Simulation summary

| Formula | Theory | Remark | Thermodynamic energy threshold E_thr at 0 K [eV] |
|---|---|---|---|
| the gas-phase dissociative electron attachment e⁻ + Si(NMe2)3(OMe) → Si(NMe2)3⁻ + OCH3 | PBE0-D3(BJ)//ωB97X-D3(BJ) | not checked against measurements | 3.97 |
| the gas-phase dissociative electron attachment e⁻ + TaF5(OMe2) → TaF5⁻ + Me2O | PBE0-D3(BJ)//ωB97X-D3(BJ) | not checked against measurements | -0.10 |
| the gas-phase ion-pair formation e⁻ + GeCl2I2 → GeCl2I⁺ + I⁻ + e⁻ | r²SCAN-D4//ωB97X-D3(BJ) | not checked against measurements | 7.56 |
| the gas-phase dissociative electron attachment e⁻ + MgH(OiPr) → Mg(OiPr) + H⁻ | B2GP-PLYP-D3(BJ)//ωB97X-D3(BJ) | not checked against measurements | 2.33 |
| gas-phase electron-impact dissociative ionization ZrH + e⁻ → Zr⁺ + H + 2e⁻ | r²SCAN-D4//ωB97X-D3(BJ) | not checked against measurements; a ground state's spin is unsure; an atom's spin-orbit lowering may be too small | 9.25 |
| ionizing electron–Co(SiH3)(CO)2 collision producing Co(CO)2 + SiH3⁺ + 2e in the gas phase | CCSD(T)//ωB97X-D3(BJ) | not checked against measurements; a ground state's spin is unsure | 9.80 |
| electron-impact fragmentation of Bi(SiH3)3 gas into the positive ion Bi(SiH3)2⁺ and the negative ion SiH3⁻ | B2GP-PLYP-D3(BJ)//ωB97X-D3(BJ) | not checked against measurements | 8.50 |
| the gas-phase dissociative ionization e⁻ + CH3I → CH2I⁺ + H + 2 e⁻ | PBE0-D3(BJ)//ωB97X-D3(BJ) | - | 12.61 |